vacant O site in amorphous In–Sn–Zn oxide (In:Sn:Zn = 1:1:1), sample size 23 (sites that can act as electron traps), Fermi level at EC / HISS (remark: a learned potential made the glass; not checked against measurements) / site fraction with stable q = +2 70 % / site fraction with stable q = 0 30 %
V_O in a-In-Hf-O (In:Hf = 5:1), sample size 20 (sites that can act as electron traps), Fermi level at EC / HSE06 (remark: a learned potential made the glass; not checked against measurements) / site fraction with stable q = +2 85 % / site fraction with stable q = 0 15 %